| crystal | symmetry | system | method | result |
|---|---|---|---|---|
| InK₃I₄ | I4/mmm, No. 139 | - | LDA | volume per atom 39 Å^3/atom |
| SnGe | F-43m | -2.25% biaxial strain in the (110) plane, other dimensions held | PBEsol | average DOS within approximately ±0.2 eV of the Fermi level 0.034 states/eV per atom; strain energy per atom 12.88 meV atom⁻¹; mean in-plane stress σ∥ (positive = tensile) -3.211 GPa |